DFT results

Crystal  Symmetry  Functional  Magnitude of CQ(Zr) [MHz]  Position of the highest-frequency peak in the zirconium NQR spectrum [MHz]
orthorhombic CaHf2ZrN4  Imma, orthorhombic  r2SCAN meta-GGA  5.95  1.70